We ran r2SCAN on FePtSi₂ (space group Pmn2₁, orthorhombic) and found that its heat of formation is -0.44 eV per atom. We ran r2SCAN+rVV10 on MgNb₂RuSe₆ (space group P6₃/mcm, hexagonal) and found that its heat of formation is -0.83 eV per atom. When Ga₂MoO₆ (space group Pbcn, orthorhombic) is calculated with r2SCAN, the heat of formation is -2.03 eV per atom. We ran r2SCAN on Ru3Au5 (space group Cmmm) and found that its heat of formation is 0.40 eV per atom. We ran r2SCAN+rVV10 on LuNbO₃ (space group Pbcm, orthorhombic) and found that its heat of formation is -3.35 eV per atom. When Ag₄CdFe₂SnO₈ (space group C2/m, monoclinic) is calculated with HSE06, the heat of formation is -1.00 eV per atom. When BaCo₂RuO₅ (space group P6₃mc, hexagonal) is calculated with r2SCAN+U, the heat of formation is -1.68 eV per atom. When FeInHf₂O₆ (space group P1̄, triclinic) is calculated with r2SCAN+U, the heat of formation is -2.83 eV per atom. When Li₅Rh₃O₈ (space group R3̄m, rhombohedral) is calculated with r2SCAN, the heat of formation is -1.55 eV per atom. When TlBiSe₂ (space group Fd3̄m, cubic) is calculated with r2SCAN+rVV10, the heat of formation is -0.49 eV per atom. We ran r2SCAN+rVV10 on FeSnSe3 (space group P21/m) and found that its heat of formation is -0.40 eV per atom. We ran r2SCAN+rVV10 on Sb₂SiSe₇ (space group P2₁, monoclinic) and found that its heat of formation is -0.27 eV per atom. We ran r2SCAN on Au₂MoO₄ (space group P4₂/mcm, tetragonal) and found that its heat of formation is -1.08 eV per atom. We ran r2SCAN on BiTeS₄ (space group P1̄, triclinic) and found that its heat of formation is -0.14 eV per atom. We ran HSEsol on Cs2AgRhCl6 (space group Fm-3m) and found that its heat of formation is -1.38 eV per atom. When VRhGa2 (space group P-3m1) is calculated with r2SCAN, the heat of formation is -0.36 eV per atom. We ran r2SCAN on Sn₂C (space group C2/m, monoclinic) and found that its heat of formation is 0.14 eV per atom. We ran r2SCAN+U on NiTiGeO₅ (space group Cc, monoclinic) and found that its heat of formation is -2.20 eV per atom. When YRhZnSi (space group Pna2₁, orthorhombic) is calculated with r2SCAN, the heat of formation is -0.80 eV per atom. We ran HSE06 on Fe₂AlMoO₆ (space group R3, rhombohedral) and found that its heat of formation is -2.06 eV per atom. When Sc₂HfN (space group P3m1, trigonal) is calculated with r2SCAN, the heat of formation is -1.07 eV per atom. We ran r2SCAN on Sc₆Ni₈Pt₈Si₇ (space group Fm3̄m, cubic) and found that its heat of formation is -0.90 eV per atom. When Sc4B3Bi (space group C2/m) is calculated with r2SCAN, the heat of formation is -0.65 eV per atom. We ran r2SCAN+rVV10 on Ti₂CO₂ (space group P6̄m2, hexagonal) and found that its heat of formation is -2.20 eV per atom.